Simulation summary

GGA-PBE predicts that the (010) m-hafnium dioxide surface (5.2 Å slab) (remark: doubtful: it includes the strain energy of another functional's geometry) has a surface energy γ of 2.62 J m-2.
PET-OMat-S (machine-learned potential) gives the (10-10) surface of PbCdSSe [P63mc] (10.7 Å film) a surface energy γ of 0.13 J m-2.
PBE+D3 predicts that the (11-20) surface of Ga5P4As [R3m] (5.8 Å film) (remark: doubtful: it includes the strain energy of another functional's geometry) has a surface energy γ of 0.95 J m-2.
DFT-LDA gives the (11$\bar{2}$0) HgSiN$_{2}$ surface [#156] (4.7 Å slab) (remark: doubtful: it includes the strain energy of another functional's geometry) a surface energy γ of 0.82 J m-2.
GGA-PBE gives the (001) surface of RuFe2 [Fmmm] (6.2 Å film) a surface energy γ of 2.54 J m-2.
rev-vdW-DF2 predicts that the (001) cubic platinum dibismuthide surface (13.4 Å slab) (remark: doubtful: it includes the strain energy of another functional's geometry) has a surface energy γ of 0.79 J m-2.
r²SCAN gives the (100) Ni$_{2}$ScSi$_{2}$ surface [#139] (7.6 Å slab) (remark: doubtful: it includes the strain energy of another functional's geometry) a surface energy γ of 2.06 J m-2.
PET-MAD-S 1.6 (machine-learned potential) predicts that the (010) ordered Cs$_{0.2}$K$_{0.8}$ surface [#12] (7.4 Å slab) has a surface energy γ of 0.10 J m-2.
GGA-PBE gives the (10$\bar{1}$0) face of SiO$_{2}$ (silicon dioxide) [#155] (9.3 Å slab) a surface energy γ of 1.13 J m-2. In the lab, SiO2 (quartz, P3121) shows a surface energy of 1 J/m² (single crystal, (10-10) face).
r²SCAN predicts that the (001) Ti$_{2}$WNbO$_{8}$ surface [#71] (6.8 Å slab) has a surface energy γ of 0.90 J m-2.
GGA-PBE gives the (001) surface of Ti3CN2 [I4/mmm] (19.1 Å film) (remark: doubtful: it includes the strain energy of another functional's geometry) a surface energy γ of 1.06 J m-2.
GGA-PBEsol gives the (0001) surface of Na [P63/mmc] (15.5 Å film) a surface energy γ of 0.24 J m-2. Experiment gives Na (Im-3m) a mean surface energy of 0.28 J/m².
GGA-PBEsol gives the (001) face of lautite (CuAsS) (8.0 Å slab) a surface energy γ of 1.09 J m-2.
GGA-PBE predicts that the (110) surface of Hf3TiC2N2 [P4mm] (9.1 Å film) has a surface energy γ of 1.41 J m-2.
MACE-MPA-0 (machine-learned potential) gives the (110) ZnPtZr$_{2}$ surface [#99] (4.7 Å slab) a surface energy γ of 1.20 J m-2.
GGA-PBEsol gives the (010) SnHfS$_{4}$ surface [#7] (12.6 Å slab) a surface energy γ of 0.53 J m-2.